DFT results

Compound & Case & Functional & Remark & Result \\
\hline
uncovered Ir(111) surface & reaction O2 → O* + O* (dissociative adsorption), lateral cell area of 1.02 nm² & RPBE//r2SCAN+rVV10 & not checked against measurements; its electronic state is in doubt & energy of the product relative to the separated reactants -1.76 eV \\
bond-breaking step that turns adsorbed CHOH into adsorbed HCO plus hydrogen adatom on Hf/N-terminated HfN(100) & - & RPBE//rev-vdW-DF2 & not checked against measurements & ΔE$_{r}$ (each adsorbed species calculated separately) -1.46 eV \\
HCOOH(ads) → HCOO(ads) + H(ads) on Mo(110) at a N(CH$_{3}$)$_{2}$ precoverage of 4.5 nm⁻² & lateral cell area: 1.12 nm² & optB88-vdW//rev-vdW-DF2 & not checked against measurements; the layer rearranges into a higher form than its reference, and a lower one may exist; an adsorbed state may be short-lived & ΔE$_{r}$ (each adsorbed species calculated separately) -1.11 eV \\
amorphous carbon-doped silicon oxide (SiCOH) with a methyl/Si molar ratio of unity (represented by Si$_{22}$C$_{22}$O$_{33}$H$_{66}$) & reaction Si-CH3 + H2S → Si-SH + CH4 of one molecule with one Si-CH3 bond, bond length 1.84 Å at one typical site, attacked Si: O 1.63, 1.63, 1.63 Å, C 1.84 Å, leaving C neighbours 3 H and 1 Si, angles with the bond 111°, 111°, 111° & r2SCAN on r2SCAN+rVV10 geometries & the same calculation in r2SCAN+rVV10 missed its lab check on reaction energies; the glass is a bond-switching model & net reaction energy (zero at infinitely separated molecule and glass, byproduct evolved as free gas, exothermic negative) -0.63 eV \\